{"compound": "tetragonal ZrPd2Pt5", "space_group": "I4/mmm, #139", "method": "r2SCAN", "superconducting Tc (mu* = 0.10) [K]": 0.23, "superconducting Tc (mu* = 0.16) [K]": 0.00}
{"compound": "Ti4GeSi7", "space_group": "I212121", "method": "r2SCAN", "superconducting Tc (mu* = 0.10) [K]": 0.17, "superconducting Tc (mu* = 0.16) [K]": 0.00}
{"compound": "trigonal HfAl4C4", "space_group": "P-3m1, #164", "method": "r2SCAN", "superconducting Tc (mu* = 0.10) [K]": 0.00, "superconducting Tc (mu* = 0.16) [K]": 0.00}
{"compound": "rhombohedral tin triphosphide", "space_group": "R-3m, #166", "method": "r2SCAN", "superconducting Tc (mu* = 0.10) [K]": 0.36, "superconducting Tc (mu* = 0.16) [K]": 0.00}